Calculated properties

Crystal & System & Functional & Remark & E$_{seg}$ relative to a substitutional site in bulk CuAl$_{2}$ (negative if bound) [eV] \\
\hline
Ag substituting for Cu at the (211) twin boundary in θ-CuAl$_{2}$ & solute on the Cu site 0.7 Å away from the interface plane, boundary area of 0.74 nm² per solute atom & r2SCAN meta-GGA & not checked against measurements & -0.17 \\